Calculated properties

Compound & Case & Functional & Remark & Barrier to passage of the molecule through the surface layer, measured from the gas phase [eV] \\
\hline
Si3H8 adsorbed on Ni/Si-terminated NiSi(111) precovered with 1.9 Me-amd per nm² & 1.54 nm² cell, Me-amd: N,N'-dimethylacetamidinate & RPBE//rev-vdW-DF2 & the search may have missed a lower arrangement of the layer; a rough estimate, and no saddle & -0.04 \\
adsorbed H2 on RhAl(110) (mixed Al/Rh termination, F precoverage 9.9 nm⁻²) & surface cell area 1.01 nm² & RPBE//rev-vdW-DF2 & the layer has a lower arrangement that the search missed; the search may have missed a lower arrangement of the layer; may include a further rebuilding of the surface; a rough estimate, and no saddle & 0.31 \\